Calculated properties

Compound & Space group & Case & Method & Remark & Result \\
\hline
AlN in the flat-layer P6_3/mmc-type hexagonal structure (planarity imposed), 4.17% of cation sites occupied by B & - & ε$_{xx}$ = ε$_{yy}$ = -1% referred to the wurtzite phase's (0001) plane, one SQS realization, Al$_{46}$B$_2$N$_{48}$ & r2SCAN+rVV10 & - & effective coordination number of Al 3.3; mean bond length of Al 1.795 Å; effective coordination number of B 3.0; mean bond length of B 1.479 Å; effective coordination number of N 3.2; mean bond length of N 1.763 Å \\
amorphous InGaZnO_x (In/Ga/Zn molar ratio 3/1/2) & - & In atom (neighbours O at 2.14, 2.16, 2.17, 2.26 and 2.29 Å; H at 1.88 Å; nearest metal Zn at 3.18 Å; 1.88 Å from the defect) at an O vacancy holding two H (charge 0; as two H on metals; the missing O was bonded to 2 In and 1 Ga; nearest metals Ga at 1.8 Å, In at 2.1 Å, In at 2.4 Å, Ga at 3.4 Å and Zn at 3.5 Å) & r2SCAN ΔSCF & not checked against measurements; a learned potential made the glass & core-level In 3d binding-energy shift (relative to its element's mean in the defect-free film) -0.19 eV \\
SrAg5 & P6/mmm & r2SCAN structure & PBEsol & - & mean Fermi velocity 9.69 ×10⁵ m/s \\
ZrO$_2$ (polar orthorhombic, No. 29) doped with La on 12.5% of cation sites and F on 6.25% of anion sites & - & fully relaxed, single Zr$_{28}$La$_4$O$_{60}$F$_4$ SQS & PBEsol & not checked against measurements & mean optical permittivity 5.26 \\
MoO(OH)/Mo(111) & - & - & rev-vdW-DF2 & this method missed its lab check & formation energy (against Mo(s), H2O(g) and H2(g)) -2.96 eV \\
NiSi (nickel monosilicide) & Pnma & Al interstitial migration, b is the shortest and c the longest lattice vector & r2SCAN & not checked against measurements & migration barrier (along [010]) 1.55 eV; migration barrier (within the (100) plane) 1.81 eV; migration barrier (in all three dimensions) 1.93 eV; solution energy at the highest saddle (against bulk Al) 3.76 eV; energy of the true interstitial above the lowest form, where it takes a host atom's site 0.75 eV; migration barrier as a true interstitial, never resting on a host atom's site 1.06 eV \\
Ta(NH$_2$)Cl$_5$* dissociation to Ta(NH)Cl$_5$* + H* over ε-TaN(10-11) with N termination & - & - & harmonic transition-state theory on r2SCAN+rVV10//rev-vdW-DF2 & the same calculation in rev-vdW-DF2 missed its lab check on barriers & log10 of the forward rate constant in s⁻¹ (200 °C) 9.3; log10 of the forward rate constant in s⁻¹ (300 °C) 9.9; log10 of the forward rate constant in s⁻¹ (400 °C) 10.4; log10 of the backward rate constant in s⁻¹ (300 °C, per site at unit coverages) -7.6 \\
uncovered (0001) face of ruthenium & - & Si atom (bonded to H, and to 3 Ru of the surface) of intact adsorbed SiH2, surface coverage 0.99 nm⁻² & r2SCAN ΔSCF on r2SCAN+rVV10 geometries & its lab check passed, but had no case like this; partly dissociated, with a bond stretched by over 18%; at best metastable, as a reacted form is lower & core-level Si 2p3/2 binding energy (from the Fermi level, calibrated to one measured line) 99.18 eV \\
hexagonal gallium mononitride & - & substitutional Ba impurity at the Ga site, defect charge of -1 & PBEsol & from a small supercell, whose images affect the defect strongly & on-site force constant of Ba (softest direction) 13.9 eV/Å²; on-site force constant of Ba (intermediate direction) 13.9 eV/Å²; on-site force constant of Ba (stiffest direction) 14.6 eV/Å² \\
CoSi$_2$ (cobalt disilicide) & Fm-3m & isolated 0.71 nm thick (100) slab, thickness 5 atomic layers, two Si-terminated surfaces, T = 300 K, I ∥ [001] & RPBE on rescaled r2SCAN geometries & not checked against measurements & ballistic conductance per width (Fermi level shifted by -0.2 eV) 9.75 G₀/nm; ballistic conductance per width (Fermi level shifted by -0.1 eV) 7.97 G₀/nm; ballistic conductance per width (Fermi level shifted by +0.1 eV) 6.99 G₀/nm; ballistic conductance per width (Fermi level shifted by +0.2 eV) 7.46 G₀/nm \\
amorphous In-Ga-Zn oxide (In:Ga:Zn = 4:1:1) & - & O atom (of a hydroxyl; neighbours Zn at 2.04 Å (which has 4 O), In at 2.15 Å (6 O), In at 2.18 Å (6 O); H at 1.023 Å; 1.02 Å from the defect) at interstitial H (charge -1; as a hydroxyl; nearest metals In at 2.4 Å, Zn at 2.6 Å, In at 2.8 Å, In at 2.8 Å and In at 3.1 Å) & HSE06 on r2SCAN geometries & such values missed their lab check; a learned potential made the glass; metals trap two of the electrons, and in HSE06 such forms are almost never as stable as charge +1; includes a lasting rearrangement of the glass & quadrupole coupling C_Q of ¹⁷O -3.70 MHz; field-gradient asymmetry η 0.49 \\
Si-terminated IrSi(011) slab (axes b < a < c) carrying adsorbed CHNH & - & - & rev-vdW-DF2 & - & net Bader charge on the adsorbate -0.54 e; work function change on adsorption (one adsorbate per 1.57 nm²) -0.49 eV; highest harmonic wavenumber of the adsorbate 3398 cm-1 \\
reaction V(SH)(g) + e⁻ → V⁺(g) + SH(g) + 2e⁻ & - & - & PBE0-D3(BJ)//ωB97X-D3(BJ) & not checked against measurements & thermochemical threshold energy at 0 K 9.99 eV \\
underdense amorphous InGaZnO$_4$ of density 4.75 g/cm³ & - & In atom (bonded to 5 O at 2.07 to 2.24 Å), undefected host, quenched structure no. 7 & LAK on r2SCAN geometries & such values missed their lab check, which had only other elements; a learned potential made the glass & quadrupole coupling C_Q of ¹¹⁵In -100 MHz \\
4H-SiC & P63mc & W on Si's site, 4H polytype, charge +1, spin 1/2, on the quasi-cubic site of Si, about Cs symmetry, nucleus: Si with 4 C at 1.87 to 1.88 Å, 3.14 Å from the atom with the most spin, mean of 2 alike & PBEsol on HSE06 geometries & the isotropic part lacks core polarization & isotropic ²⁹Si hyperfine coupling a -64.6 MHz; axial ²⁹Si hyperfine coupling b (A∥ = a + 2b) -3.99 MHz \\
gas-phase reaction SnMe3(OEt) → SnMe2(OEt) + Me & - & - & a collision-limit estimate on ωB97M(2)//PBE0-D3(BJ) & not checked against measurements & log10 of an upper bound on the high-pressure rate constant in s⁻¹ (200 °C) -14.0; log10 of an upper bound on the high-pressure rate constant in s⁻¹ (300 °C) -8.4; log10 of an upper bound on the high-pressure rate constant in s⁻¹ (400 °C) -4.4 \\
alpha-quartz silicon(IV) oxide & - & Al–Cu complex (Al$_\text{Si}$–Cu$_\text{i}$), charge +1, spin 1/2, about C1 symmetry, nucleus: Al with 4 O at 1.67 to 1.81 Å, part of the defect, 2.73 Å from the atom with the most spin & HSE06 & - & net spin on the atom (in its Voronoi cell) -0.001 electrons; net s spin on the atom (in its PAW sphere) -0.001 electrons; net p spin on the atom (in its PAW sphere) -0.001 electrons; net d spin on the atom (in its PAW sphere) -0.001 electrons \\
wet chemical oxidation of the Ge-Si bond in SiGe (cluster model GeH$_2$(SiH$_3$)-SiH$_3$) by HO$_2$⁻ in water & - & 1 further explicit water, etchant at 1 mol/L, multistep oxidation & ωB97M-V/SMD//B3LYP-D4 & this method missed its lab check; with so few waters the separated reactants lie too high, so the etchant seems too reactive; ωB97M-V's barriers for Ge and SiGe are far above those from measured etch rates & Gibbs energy barrier at 25 °C (largest rise from the reactants or any minimum reached first) 34.3 kJ/mol; log10 of the Eyring rate per bond in s⁻¹ (25 °C, 1 mol/L of etchant) 6.8; log10 of the second-order Eyring rate constant per bond in L mol⁻¹ s⁻¹ (25 °C, dilute limit) 6.8 \\
InAs (indium monoarsenide) & F-43m & glide on (110) with slip vector 1/2[1-10] & PBEsol on r2SCAN geometries & not checked against measurements & unstable stacking fault energy (relaxed only along the normal) 979 mJ/m² \\
OH⁻-induced rupture of the Ge–Ge bond in the model SiGe cluster GeH(SiH$_3$)$_2$-GeH$_3$ in water & - & with 3 extra water molecules treated explicitly, 1 mol L⁻¹ etchant, direct pathway involving no adduct & LC-ωPBE-D3(BJ)/SMD//B3LYP-D4 & this method missed its lab check; ωB97M-V's barriers for Ge and SiGe are far above those from measured etch rates & Gibbs energy barrier at 25 °C (largest rise from the reactants or any minimum reached first) 127.3 kJ/mol; log10 of the Eyring rate per bond in s⁻¹ (25 °C, 1 mol/L of etchant) -9.5 \\
GaMe3 adsorbed on Si(100)-(2×1), with one OH and one H on each dimer, and every OH on the same side of the row & - & coverage 0.85 × 10¹⁴ cm⁻², molecular state & r2SCAN+rVV10 & - & deformation energy of the surface 0.10 eV; deformation energy of the adsorbate 0.14 eV; interaction energy of the deformed adsorbate and surface -1.14 eV; nonlocal dispersion term of the adsorption energy -0.32 eV \\
isolated neutral Na–Br atom pair & - & spin-polarized (unrestricted), lowest state found & scalar-relativistic LDA & unlike r2SCAN's & net number of unpaired spins (0.3 Å apart) 0.00 \\
an isolated pair of neutral Ti and Fe atoms & - & lowest electronic state found, relative to the separate atoms & scalar-relativistic CCSD(T) & not checked against measurements & interaction energy (1.2 Å apart) 12.65 eV \\
β-Si$_3$N$_4$(0001) (6.0 NH$_2$/nm², 6.0 NH/nm²) & - & Si atom (bonded to 2 H and 2 I, and to N of the surface) of intact adsorbed SiH2I2, surface coverage 0.67 nm⁻² & r2SCAN ΔSCF on r2SCAN+rVV10 geometries & its lab check passed, but had no case like this & core-level Si 2p3/2 binding energy (from the vacuum level of the adsorbate-free surface, calibrated to one measured line) 105.23 eV; core-level Si 2p3/2 binding-energy shift (relative to the substrate's own line) 0.56 eV; initial-state part of the Si 2p3/2 shift (relative to the substrate's own line) 0.70 eV; final-state (screening) part of the Si 2p3/2 shift (relative to the substrate's own line) -0.14 eV \\
Sn(CH$_3$)Cl···Al(CH$_3$)$_2$Cl product complex formed by gas-phase ligand exchange between SnCl$_2$ and Al(CH$_3$)$_3$ & - & singlet state & ωB97X-D3(BJ) & - & Al-Cl distance (bond that the reaction forms) 2.29 Å; Al-Cl Mayer bond order (bond that the reaction forms) 0.64 \\
the gas-phase abstraction SiH3N(CH3)2 + CH3 → SiH3N(CH2)(CH3) + CH4 & - & - & PBE0-D3(BJ)//ωB97X-D3(BJ) & - & reaction enthalpy at 298 K -57.4 kJ/mol \\
gas-phase negative ion formation via e⁻ + SiH$_3$F → SiH$_3$⁻ + F & - & - & CCSD(T)//ωB97X-D3(BJ) & not checked against measurements & thermochemical threshold energy at 0 K 5.07 eV \\
V_O with 2 added H near the a-Al$_2$O$_3$/a-In$_3$GaZn$_2$O$_8$ interface & - & 0.4 Å from interface 1 on the amorphous In$_3$GaZn$_2$O$_8$ side & r2SCAN & one site in one model; the passivant doesn't stay bonded at the defect; this method missed its lab check & O-H bond length (charge state +4) 0.972 Å; harmonic O-H stretch wavenumber (charge state +4) 3585 cm-1; anharmonic O-H stretch wavenumber (charge state +4) 3359 cm-1; harmonic O-D stretch wavenumber (charge state +4) 2610 cm-1; anharmonic O-D stretch wavenumber (charge state +4) 2491 cm-1 \\
an O vacancy near the interface of amorphous ZrO2 on amorphous Al2O3 & - & 0.9 Å into the amorphous Al2O3 from interface 1, total charge +1, reaction: H in the O vacancy → the vacancy + H on a nearby anion & r2SCAN & one path at one site in one model; the products have a lower arrangement; only H's modes are counted; not checked against measurements & zero-point correction to the forward barrier (with hydrogen) -0.036 eV; zero-point correction to the forward barrier (with deuterium) -0.025 eV; zero-point correction to the reverse barrier (with hydrogen) -0.162 eV; zero-point correction to the reverse barrier (with deuterium) -0.115 eV; zero-point correction to the reaction energy (with hydrogen) 0.126 eV; zero-point correction to the reaction energy (with deuterium) 0.089 eV \\
Al$_3$Sc (scandium trialuminide) & Pm-3m & isolated 0.71 nm thick (111) slab, 3-atomic-layer slab, ordered F adsorption on the top side at a coverage of 3.5 × 10¹⁴ atoms/cm² & RPBE on rescaled r2SCAN geometries & this method missed its lab check on elements' work functions & work function (mean of the top and bottom faces) 4.14 eV \\
asymmetric 35.4° grain boundary (1 -4 1)/(-11 -4 5) (Σ27) in fcc Cu & - & - & r2SCAN & - & excess volume per area 0.30 Å; shortest Cu-Cu distance 2.29 Å \\
PtAl$_2$ (platinum dialuminide) & Fm-3m & Al interstitial & r2SCAN & not checked against measurements & migration volume 2.6 Å³; Vineyard attempt frequency 15 THz; magnitude of the saddle's imaginary frequency 2.3 THz \\